First-principles data

Crystal, Space group, Case, Theory, Remark, "Shortest Nb–O bond length, q = -3 [angstrom]", Nb dopant offset from the lattice site at q = -3 [angstrom]
HfO2, Pca21, Nb on Hf's site, r2SCAN, this charge state isn't settled, 2.15, 0.52